Compound & Symmetry & System & Method & Remark & Result \\
\hline
hexagonal calcium rhodium antimonide (Ca2Rh12Sb7) & P-6 & - & r2SCAN meta-GGA & - & bulk modulus B 148 GPa \\
orthorhombic titanium cobalt nitride (Ti3CoN) & Cmcm & (130) slab & r2SCAN meta-GGA & - & surface energy per unit area 2.16 J m⁻² \\
tetragonal Fe-Ga compound Fe7Ga & I4/mmm & - & r2SCAN meta-GGA & 27% if the elements aren't told apart & proportion of the equilibrium particle surface occupied by the dominant facet type 16 % \\
(112) tetragonal AgBaSF surface & P4/nmm & - & r2SCAN meta-GGA & - & surface energy per unit area 0.61 J m⁻² \\
orthorhombic strontium yttrium selenide (SrY2Se4) & Pnma & - & r2SCAN+rVV10 & - & bulk modulus B 56 GPa \\
triclinic strontium bismuth vanadium oxide (SrBiVO5) & P-1 & (010) slab & r2SCAN+rVV10 & - & surface energy per unit area 0.74 J m⁻² \\
orthorhombic titanium gallium carbide (Ti6GaC4) & Pmmn & - & r2SCAN meta-GGA & - & calculated band gap 0.00 eV \\
monoclinic Ta-Ga compound Ta11Ga4 & P2/m & - & r2SCAN meta-GGA & - & bulk modulus B 191 GPa \\
(101) tetragonal Ta7Rh8Sr16SbO48 surface & I4/m & - & r2SCAN meta-GGA & may be polar & surface energy per unit area 1.70 J m⁻² \\
greenockite (cadmium monosulfide) & - & Cu interstitial defect & the study of a defect in DD-RSH-CAM (with r2SCAN+rVV10's lattice and size correction) & - & depth of the deepest CTL from the closest band edge (DD-RSH-CAM functional) 0.36 eV \\
monoclinic La-Ir compound La7Ir5 & C2/m & - & r2SCAN meta-GGA & - & bulk modulus B 68 GPa \\
BaCu2Te2 & Pnma & neutral Te vacancy, Te-rich & r2SCAN+rVV10 & - & defect formation energy 2.53 eV \\
(112) orthorhombic Ca-Pd-Ag compound Ca2Pd2Ag surface & Immm & - & r2SCAN meta-GGA & - & ΔE_ads(OH) at the r²SCAN level -1.61 eV; ΔE_ads(OOH) at the r²SCAN level 1.71 eV; r2SCAN adsorption energy difference (OH minus OOH) -3.32 eV \\
tetragonal platinous sulfide & P4_2/m & F interstitial defect & the study of a defect (r2SCAN, against HSE06's band edges) & - & ΔH_f of the defect at E_F = E_VBM + E_g/2 in its most favorable growth limit 1.73 eV; midgap interstitial formation energy E_form relative to the elemental phase -0.33 eV \\
leiteite (zinc metaarsenite) & - & - & the RPA on parting layers (on PBEsol's orbitals, with r2SCAN+D4's spacing and relaxation) & - & RPA interlayer binding energy 14.7 meV/Å^2 \\
As4SeS2 & R-3m & - & r2SCAN+D4 & - & net magnetic moment μ 0.00 μB per atom \\
cubic Sn2Ag3Si3P6 & I-43m & - & HSE06 hybrid DFT & - & calculated E_g^dir 0.55 eV \\
orthorhombic Sb3Te & Cmcm & - & r2SCAN+rVV10 & - & net magnetic moment μ 0.00 μB per atom \\
rhombohedral magnesium titanium oxide (MgTi3O6) & R-3 & - & r2SCAN+U & - & bulk modulus B 154 GPa \\
(10-10) rhombohedral Ca-Pd compound Ca3Pd2 surface & R-3 & - & DFT (PBEsol) & - & surface energy per unit area 0.77 J m⁻² \\
hexagonal hafnium thallium nitride (Hf2TlN) & P6_3/mmc & (10-11) slab & r2SCAN meta-GGA & - & electron work function 3.83 eV \\
(110) tetragonal Ti16CdSr7Ba8O48 surface & I4mm & - & r2SCAN meta-GGA & - & surface energy per unit area 1.12 J m⁻² \\
C11b molybdenum digermanide & - & neutral Mo-site vacancy & r2SCAN meta-GGA & - & net magnetic moment of the vacancy supercell relative to the pristine supercell 0.00 Bohr magnetons \\
La6As5Te & C2/m & - & r2SCAN+rVV10 & - & E_f -1.87 eV/atom \\